Simulation summary

An O atom (bonded to 1 In, 2 Ga and 1 Zn; 2.91 Å from the defect) at an O vacancy holding one H (charge +1; as H on metal; the missing O was bonded to 3 Ga; nearest metals Ga at 1.7 Å, Ga at 2.7 Å, Zn at 3.2 Å, Ga at 3.3 Å and Zn at 3.5 Å) in amorphous In-Ga-Zn oxide (In:Ga:Zn = 1:2:1) was studied in r2SCAN meta-GGA (remark: such values missed their lab check; a learned potential made the glass), where its quadrupole coupling C_Q of ¹⁷O equals -2.47 MHz and its field-gradient asymmetry η equals 0.35. An O atom (bonded to 2 In and 1 Ga at 1.86 to 2.40 Å) in amorphous mixed oxide of indium, gallium and zinc in the atomic proportions 2:1:1 (defect-free quenched configuration #4) was studied in HSE06 on r2SCAN geometries (remark: such values missed their lab check; a learned potential made the glass), where its quadrupole coupling C_Q of ¹⁷O equals 5.65 MHz. Within r2SCAN meta-GGA, an O atom (bonded to 1 In, 1 Ga and 1 Zn; to 1 In, 1 Ga and 2 Zn without the defect; 3.37 Å from the defect) at interstitial H (charge -1; as a hydroxyl; nearest metals Zn at 2.3 Å, Zn at 2.5 Å, Ga at 2.6 Å, Zn at 2.6 Å and Ga at 2.7 Å) in amorphous InGaZnO₄ (a-InGaZnO₄) (remark: such values missed their lab check; a learned potential made the glass; metals trap two of the electrons, and in HSE06 such forms are almost never as stable as charge +1) is found to have a quadrupole coupling C_Q of ¹⁷O of 5.02 MHz and a field-gradient asymmetry η of 0.17. An O atom (neighbours Zn at 1.99 Å (which has 3 O), In at 2.08 Å (5 O), In at 2.11 Å (5 O), Zn at 2.42 Å (4 O); 2.39 Å from the defect) at an O vacancy (charge 0; the missing O was bonded to 1 In and 3 Zn; nearest metals Zn at 1.5 Å, Zn at 1.7 Å, Zn at 1.7 Å, Zn at 2.7 Å and In at 3.0 Å) in amorphous InZnO_x (In/Zn = 1/1) was studied in r2SCAN meta-GGA (remark: such values missed their lab check; a learned potential made the glass; it may ionize in a larger cell; includes a lasting rearrangement of the glass), where its quadrupole coupling C_Q of ¹⁷O equals 3.33 MHz and its field-gradient asymmetry η equals 0.36. Within LAK on r2SCAN geometries, an O atom (bonded to 2 In and 2 Ga at 1.94 to 2.25 Å) in amorphous mixed oxide of indium, gallium and zinc in the atomic proportions 4:2:3 (defect-free quenched configuration #2) (remark: such values missed their lab check; a learned potential made the glass) is found to have a quadrupole coupling C_Q of ¹⁷O of 3.48 MHz. An O atom (bonded to 3 In and 1 Zn at 2.01 to 2.33 Å) in amorphous mixed oxide of indium, gallium and zinc in the atomic proportions 4:1:1 (defect-free quenched configuration #3) was studied in r2SCAN meta-GGA (remark: such values missed their lab check; a learned potential made the glass), where its quadrupole coupling C_Q of ¹⁷O equals 2.11 MHz and its field-gradient asymmetry η equals 0.79. An O atom (bonded to 2 In and 2 Zn at 1.95 to 2.30 Å) in amorphous mixed oxide of indium, gallium and zinc in the atomic proportions 3:1:2 (defect-free quenched configuration #3) was studied in r2SCAN with semicore states (remark: such values missed their lab check; a learned potential made the glass; the sign means little, as η is near 1), where its quadrupole coupling C_Q of ¹⁷O equals 2.53 MHz. Within LAK on r2SCAN geometries, an O atom (bonded to 1 In, 1 Ga and 2 Zn at 1.93 to 2.15 Å) in amorphous mixed oxide of indium, gallium and zinc in the atomic proportions 1:1:2 (defect-free quenched configuration #6) (remark: such values missed their lab check; a learned potential made the glass) is found to have a quadrupole coupling C_Q of ¹⁷O of -2.27 MHz. An O atom (bonded to 2 In and 2 Zn; to 2 In and 1 Zn without the defect; 2.94 Å from the defect) at an O vacancy holding two H (charge +2; as one H on metal and a hydroxyl; the missing O was bonded to 1 In, 1 Ga and 2 Zn; nearest metals Zn at 1.8 Å, Zn at 2.0 Å, Ga at 2.2 Å, In at 2.9 Å and Zn at 3.3 Å) in amorphous mixed oxide of indium, gallium and zinc in the atomic proportions 2:1:2 was studied in r2SCAN meta-GGA (remark: such values missed their lab check; a learned potential made the glass), where its quadrupole coupling C_Q of ¹⁷O equals 3.15 MHz and its field-gradient asymmetry η equals 0.52. Within r2SCAN meta-GGA, an O atom (bonded to 2 In and 2 Ga; 3.10 Å from the defect) at an O vacancy (charge +2; the missing O was bonded to 2 In and 1 Ga; nearest metals Ga at 2.1 Å, In at 2.4 Å, In at 2.7 Å, Ga at 3.0 Å and Ga at 3.4 Å) in amorphous InGaO_x (In/Ga = 1/2) (remark: such values missed their lab check; a learned potential made the glass) is found to have a quadrupole coupling C_Q of ¹⁷O of -2.21 MHz and a field-gradient asymmetry η of 0.36. Within HSE06 on r2SCAN geometries, an O atom (bonded to 2 In and 2 Zn; 2.70 Å from the defect) (the lower in coupling of 2 such) at interstitial H (charge -1; as a hydroxyl; nearest metals Zn at 2.2 Å, Zn at 2.3 Å, In at 2.5 Å, In at 2.6 Å and In at 2.6 Å) in amorphous InZnO_x (In/Zn = 1/3) (remark: such values missed their lab check; a learned potential made the glass; it may ionize in a larger cell; metals trap two of the electrons, and in HSE06 such forms are almost never as stable as charge +1; includes a lasting rearrangement of the glass) is found to have a quadrupole coupling C_Q of ¹⁷O of -1.03 MHz. An O atom (bonded to 4 In at 2.07 to 2.26 Å) in amorphous In2O3 (defect-free, quenched sample 4) was studied in HSE06 on r2SCAN geometries (remark: such values missed their lab check; a learned potential made the glass), where its quadrupole coupling C_Q of ¹⁷O equals -1.95 MHz. An O atom (bonded to 2 In and 1 Ga; 2.92 Å from the defect) at an O vacancy holding one H (charge +1; as H on metal; the missing O was bonded to 3 In; nearest metals In at 1.8 Å, In at 2.2 Å, In at 2.3 Å, In at 3.2 Å and In at 3.6 Å) in amorphous mixed oxide of indium, gallium and zinc in the atomic proportions 10:1:1 was studied in LAK on r2SCAN geometries (remark: such values missed their lab check; a learned potential made the glass), where its quadrupole coupling C_Q of ¹⁷O equals 4.57 MHz. An O atom (bonded to 3 In and 1 Zn; 3.66 Å from the defect) at interstitial H (charge +1; as a hydroxyl; nearest metals In at 2.5 Å, In at 2.6 Å, In at 2.7 Å, In at 2.9 Å and In at 3.0 Å) in amorphous InZnO_x (In/Zn = 5/1) was studied in r2SCAN meta-GGA (remark: such values missed their lab check; a learned potential made the glass), where its quadrupole coupling C_Q of ¹⁷O equals 3.30 MHz and its field-gradient asymmetry η equals 0.64. Within LAK on r2SCAN geometries, an O atom (bonded to 3 Ga at 1.86 to 1.90 Å) (the 3rd highest in coupling of 3 such) in amorphous GaZnO_x (Ga/Zn = 5/1) (defect-free quenched configuration #2) (remark: such values missed their lab check; a learned potential made the glass) is found to have a quadrupole coupling C_Q of ¹⁷O of 4.29 MHz. Within r2SCAN meta-GGA, an O atom (bonded to 1 In and 2 Ga at 1.81 to 2.30 Å) in amorphous InGaO_x (In/Ga = 1/1) (defect-free quenched configuration #2) (remark: such values missed their lab check; a learned potential made the glass) is found to have a quadrupole coupling C_Q of ¹⁷O of 6.22 MHz and a field-gradient asymmetry η of 0.34. An O atom (bonded to 2 Ga and 1 Zn at 1.81 to 2.02 Å) (the lower in coupling of 2 such) in amorphous mixed oxide of indium, gallium and zinc in the atomic proportions 1:3:2 (defect-free quenched configuration #5) was studied in r2SCAN with semicore states (remark: such values missed their lab check; a learned potential made the glass), where its quadrupole coupling C_Q of ¹⁷O equals 4.84 MHz. Within LAK on r2SCAN geometries, an O atom (bonded to 1 Ga and 2 Zn at 1.82 to 1.92 Å) in amorphous mixed oxide of indium, gallium and zinc in the atomic proportions 1:1:4 (defect-free quenched configuration #4) (remark: such values missed their lab check; a learned potential made the glass) is found to have a quadrupole coupling C_Q of ¹⁷O of 4.78 MHz. Within r2SCAN with semicore states, an O atom (bonded to 2 Ga and 1 Zn at 1.83 to 2.01 Å) in amorphous In-Ga-Zn oxide (In:Ga:Zn = 1:4:1) (defect-free, quenched sample 2) (remark: such values missed their lab check; a learned potential made the glass; the sign means little, as η is near 1) is found to have a quadrupole coupling C_Q of ¹⁷O of -3.69 MHz. Within r2SCAN with semicore states, an O atom (bonded to 2 In and 2 Zn at 1.98 to 2.24 Å) in amorphous mixed oxide of indium, gallium and zinc in the atomic proportions 5:1:3 (defect-free quenched configuration #4) (remark: such values missed their lab check; a learned potential made the glass; the sign means little, as η is near 1) is found to have a quadrupole coupling C_Q of ¹⁷O of 1.55 MHz. An O atom (bonded to 3 In and 1 Zn; 3.71 Å from the defect) at an O vacancy (charge +2; the missing O was bonded to 3 In; nearest metals In at 2.3 Å, In at 2.5 Å, In at 3.0 Å, In at 3.2 Å and In at 3.3 Å) in amorphous mixed oxide of indium, gallium and zinc in the atomic proportions 5:1:6 was studied in r2SCAN meta-GGA (remark: such values missed their lab check; a learned potential made the glass; includes a lasting rearrangement of the glass), where its quadrupole coupling C_Q of ¹⁷O equals -1.33 MHz and its field-gradient asymmetry η equals 0.88. An O atom (bonded to 3 Ga; 2.64 Å from the defect) at an O vacancy (charge 0; the missing O was bonded to 3 Ga; nearest metals Ga at 1.3 Å, Ga at 1.7 Å, Ga at 3.0 Å, Ga at 3.2 Å and Ga at 3.3 Å) in amorphous Ga₂O₃ (a-Ga₂O₃) was studied in r2SCAN meta-GGA (remark: such values missed their lab check; a learned potential made the glass; includes a lasting rearrangement of the glass), where its quadrupole coupling C_Q of ¹⁷O equals 4.92 MHz and its field-gradient asymmetry η equals 0.16. An O atom (bonded to 4 Zn; 2.76 Å from the defect) at interstitial H (charge -1; as H on metal; nearest metals Zn at 1.6 Å, Zn at 1.7 Å, Zn at 2.2 Å, Zn at 2.8 Å and Zn at 3.2 Å) in amorphous Ga-Zn oxide (Ga:Zn = 1:5) was studied in HSE06 on r2SCAN geometries (remark: such values missed their lab check; a learned potential made the glass; usually not the lowest form at this charge; includes a lasting rearrangement of the glass), where its quadrupole coupling C_Q of ¹⁷O equals 3.15 MHz. Within r2SCAN meta-GGA, an O atom (bonded to 2 In and 1 Ga; 3.97 Å from the defect) at interstitial H (charge +1; as a hydroxyl; nearest metals Ga at 2.4 Å, In at 2.5 Å, Zn at 2.8 Å, Ga at 2.9 Å and In at 3.4 Å) in amorphous mixed oxide of indium, gallium and zinc in the atomic proportions 2:2:1 (remark: such values missed their lab check; a learned potential made the glass) is found to have a quadrupole coupling C_Q of ¹⁷O of 5.96 MHz and a field-gradient asymmetry η of 0.37. Within LAK on r2SCAN geometries, an O atom (bonded to 1 Ga and 2 Zn; 3.27 Å from the defect) at an O vacancy holding one H (charge +1; as H on metal; the missing O was bonded to 2 Ga and 2 Zn; nearest metals Ga at 1.7 Å, Zn at 2.5 Å, Zn at 2.7 Å, Zn at 3.4 Å and Ga at 3.6 Å) in amorphous Ga-Zn oxide (Ga:Zn = 1:2) (remark: such values missed their lab check; a learned potential made the glass; includes a lasting rearrangement of the glass) is found to have a quadrupole coupling C_Q of ¹⁷O of 4.60 MHz. An O atom (bonded to 1 In and 3 Zn at 1.96 to 2.13 Å) (the higher in coupling of 2 such) in amorphous InZnO_x (In/Zn = 1/5) (defect-free quenched configuration #2) was studied in HSE06 on r2SCAN geometries (remark: such values missed their lab check; a learned potential made the glass), where its quadrupole coupling C_Q of ¹⁷O equals 1.91 MHz. Within HSE06 on r2SCAN geometries, an O atom (bonded to 1 In and 2 Ga; 2.77 Å from the defect) at an O vacancy holding one H (charge -1; as H on metal; the missing O was bonded to 1 In and 3 Ga; nearest metals Ga at 1.5 Å, Ga at 2.1 Å, Ga at 2.1 Å, In at 2.3 Å and In at 3.5 Å) in amorphous InGaO_x (In/Ga = 1/5) (remark: such values missed their lab check; a learned potential made the glass; metals trap two of the electrons, and in HSE06 such forms are almost never as stable as charge +1) is found to have a quadrupole coupling C_Q of ¹⁷O of 5.28 MHz.